Simulation summary

Formula	Space group	Theory	Remark	Result
K₂RbYI₆	R3	r2SCAN	-	lowest zone-center optical phonon frequency (negative if imaginary) 27.19 1/cm
Cd₃SnSe₄	Pm3̄m	LAK	-	heat of formation -0.56 eV per atom
PdLiIn₂	Fm3̄m	LDA	-	mean atomic volume 16.6 Å3/atom
Ba₂GaNbO₆	Fm3̄m	HSE06	doubtful: it includes the strain energy of another functional's geometry	heat of formation -2.81 eV per atom